{"compound": "Ti2MnFe(110) surface", "space_group": "Fm-3m", "system": "4.1 Å film", "method": "DFT-r2SCAN", "remark": "doubtful", "mean density of states in a window of roughly ±0.2 eV centred on E_F [states/eV per atom]": 0.860, "degree of spin polarisation around E_F [%]": -24.27, "largest atomic spin magnetic moment [Bohr magnetons]": 3.404}